Simulation summary

Calculations on a C–Ti defect pair ($\mathrm{C_{N}}$–$\mathrm{Ti_{Al}}$) in AlN (charge -1, spin 1/2, about Cs symmetry, nucleus: Al with 4 N at 1.85 to 1.91 Å, 3.14 Å from the atom with the most spin, mean of 2 alike) with r²SCAN on HSE06 geometries (remark: the isotropic part lacks core polarization) yield an isotropic ²⁷Al hyperfine coupling a of 11.1 MHz and an axial ²⁷Al hyperfine coupling b (A∥ = a + 2b) of 1.25 MHz.

Calculations on a C–Zn defect pair ($\mathrm{C_{Al}}$–$\mathrm{Zn_{Al}}$) in α-Al$_2$O$_3$ (charge +3, spin 3/2, about C3 symmetry, nucleus: Al with 6 O at 1.84 to 2.00 Å, 1.86 Å from the atom with the most spin, mean of 3 alike) with DD-PBE0 on HSE06 geometries (remark: a state with opposed spins is lower; the ground state is unsure; the isotropic part lacks core polarization) yield an isotropic ²⁷Al hyperfine coupling a of -6.70 MHz and an axial ²⁷Al hyperfine coupling b (A∥ = a + 2b) of 0.44 MHz.